{"formula": "lanthanum iridium zinc boride LaIr2Zn2B", "sg": "No. 123", "xc": "HSEsol", "density of states within about 0.4 eV of the Fermi energy [states/eV per atom]": 0.223}
{"formula": "YLaSbO2", "sg": "No. 107", "case": "neutral Vac_Sb center, 25-atom supercell", "xc": "r2SCAN+SOC", "remark": "doubtful: the cell's symmetry or starting geometry may have kept it from a lower structure", "density of states within about 0.4 eV of the Fermi energy [states/eV per atom]": 0.211}
{"formula": "FeCo3Ni3", "sg": "R3m", "xc": "MACE-MPA-0 (machine-learned potential)", "Hill shear modulus [GPa]": 91.21, "Hill-averaged Young's modulus [GPa]": 236.3, "elastic stiffness coefficient c11 [GPa]": 340.7, "elastic stiffness coefficient c12 [GPa]": 130.8, "elastic stiffness coefficient c13 [GPa]": 103.0, "elastic stiffness coefficient c33 [GPa]": 374.9}
{"formula": "intermetallic Mg2NiCu", "sg": "No. 225", "case": "(110) facet, film thickness 8.7 Å", "xc": "r2SCAN+rVV10", "remark": "doubtful: it includes the strain energy of another functional's geometry", "surface energy [J/m²]": 1.34}
{"formula": "AlGeTe3", "sg": "No. 162", "case": "two-dimensional crystal, 2L", "xc": "r2SCAN-L", "average electron effective mass [m_0]": 0.25}
{"formula": "intermetallic Ti2Al3", "sg": "No. 139", "case": "(100) facet, film thickness 8.3 Å", "xc": "HSE06 hybrid DFT", "density of states within about 0.2 eV of the Fermi energy [states/eV per atom]": 0.493}
{"formula": "AlAuSeS", "sg": "No. 8", "xc": "GGA-PBEsol", "remark": "doubtful", "average electron effective mass [m_0]": 0.30}
{"formula": "Mg6AuGa", "case": "(100) film, about 7 Å thick ({110} on the underlying tetragonal axes), with Al for the outermost Mg", "xc": "r2SCAN meta-GGA", "remark": "doubtful", "density of states within about 0.2 eV of the Fermi energy [states/eV per atom]": 0.526}
{"formula": "calcium scandium selenide CaScSe2", "sg": "No. 129", "xc": "HSE06 hybrid DFT", "computed bandgap energy [eV]": 0.00}
{"formula": "IrCuAl2", "sg": "Cmme", "case": "Ge substituting for Al (14-fold site), 1 in 24", "xc": "r2SCAN+SOC", "density of states within about 0.4 eV of the Fermi energy [states/eV per atom]": 0.149}
{"formula": "wurtzite AlN", "sg": "P63mc", "case": "Pt substituting for Al, 1 in 36", "xc": "r2SCAN+rVV10", "remark": "doubtful: it includes the strain energy of another functional's geometry", "ΔE_sub [eV]": 7.92}
{"formula": "SiO2", "sg": "No. 122", "case": "Au_Si center, 1/16 substitution", "xc": "DFT-LDA", "remark": "doubtful: it includes the strain energy of another functional's geometry", "ΔE_sub [eV]": 12.01}
{"formula": "GeAs2", "sg": "No. 55", "case": "two-dimensional crystal, 2L", "xc": "r2SCAN+D3(BJ)", "ionization energy [eV]": 5.12}
{"formula": "HgCd2S2Se", "sg": "No. 44", "case": "(010) facet, film thickness 4.2 Å", "xc": "r2SCAN meta-GGA", "electron affinity χ [eV]": 3.89}
{"formula": "Ru", "sg": "No. 166", "case": "neutral H_i center, 36-atom supercell", "xc": "HSE06 hybrid DFT", "density of states within about 0.4 eV of the Fermi energy [states/eV per atom]": 0.679}
{"formula": "intermetallic Mg6Ag2Ga", "sg": "No. 164", "case": "neutral Ga_Ag center, 36-atom simulation cell, with respect to the elemental phases", "xc": "OFR2", "remark": "doubtful: it includes the strain energy of another functional's geometry", "formation energy E_f [eV]": 0.24}